DFT results

Lu3Ni2Ge3 (Cmcm), r2SCAN structure, axes a < b < c / HSE / ρ₀λ product along a (constant mean free path approximation) 21.1 ×10⁻¹⁶ Ω m² / b-axis ρ₀λ figure of merit in the constant-mean-free-path approximation 33.1 ×10⁻¹⁶ Ω m² / product of bulk resistivity and electron mean free path for current along c, with constant mean free path 41.8 ×10⁻¹⁶ Ω m² / ρ×λ figure of merit (constant mean free path, from the isotropic average of the conductivity tensor) 29.6 ×10⁻¹⁶ Ω m²
Ir(111), with a quarter layer of O in fcc hollows (2×2), surface O atom (bonded to Ir, and to Si of the adsorbate; 0.8 Å above the adsorbate-free surface's top heavy atom) beside reacted Si(OEt)4 (split into C6H15O3Si (on Ir and O) and C2H5O (on Ir)), coverage 0.98 per nm² / RPBE ΔSCF on r²SCAN+rVV10 geometries (remark: its lab check passed, but had no case like this; other products may be lower) / O 1s BE (vs. E_F, one-point calibration to experiment) 529.50 eV
P4mm BaTiO3(001) slab between two VO2-terminated SrVO3(001) electrodes held at the same potential, 17 cation planes thick, ending in BaO, cubic perovskite SrVO3 strained to fit the film, abrupt single-domain model / r²SCAN+rVV10 (remark: this method missed its lab check; carriers spilled into the film in r2SCAN+rVV10, so barriers and fields reflect a pinned band edge, not the interface; includes any change in the interface's bonding) / n-type Schottky barrier for P away from the electrode relative to P toward it 0.62 eV / n-type Schottky barrier shift for P away from the electrode relative to P toward it, rescaled to a thick ferroelectric layer 0.82 eV / effective screening length λ_eff 0.105 Å
substitutional Zn at the Cu site 3.5 Å below the Al-terminated θ-CuAl2(001) surface / BEEF-vdW on rescaled rev-vdW-DF2 geometries (remark: the same calculation in rev-vdW-DF2 missed its lab check on pure metals) / Zn-for-Cu substitution energy vs. solid zinc and copper 0.65 eV
gas-phase formation of SiCl3NHNH2 and HCl from SiCl4 and N2H4 by protonolysis / CCSD(T)//ωB97X-D3(BJ) / ΔH of reaction at 298 K 9.9 kJ/mol
free-standing (111) slab of polar orthorhombic (Pca21) HfO2 with 8 cation layers, polar axis c, bare / one-shot HSE06 on r²SCAN+rVV10 orbitals and geometries (remark: not checked against measurements; includes the effect of the field from its faces' net charge) / surface excess energy per unit area relative to the parent crystal, averaged over both sides 1.454 J/m^2 / total energy relative to the bulk m-phase (P21/c) 326.6 meV per cation
the aqueous equilibrium [Al(C2H5O7P2)(H2O)4] ⇌ [Al(C2H5O7P2)(OH)(H2O)3]⁻ + H⁺, ligand, in any protonation state: 1-hydroxyethane-1,1-diphosphonate / DLPNO-CCSD(T)/CBS//B3LYP-D4 plus ωB97M-V/SMD solvation with no outer waters and a literature proton hydration energy (remark: the same calculation in ωB97M-V/SMD missed its lab check; the method's mean absolute error on like measurements is 4.4 log units) / acid dissociation constant (pKa) at 25 °C 5.0
amorphous In-Ga-Zn oxide (In:Ga:Zn = 1:1:4), H atom (neighbours Zn at 1.64 Å (which has 3 O), Zn at 1.78 Å (4 O); nearest O at 2.73 and 2.73 Å) at an O vacancy holding one H (charge 0; as H on metal; the missing O was bonded to 1 Ga and 2 Zn; nearest metals Ga at 1.8 Å, Zn at 1.9 Å, Zn at 2.1 Å, Zn at 3.2 Å and Zn at 3.2 Å) / HSE06 on r²SCAN geometries (remark: a learned potential made the glass; this form is never the stable one in HSE06) / s-channel spin population in the atom's projector augmented-wave sphere 0.018 electrons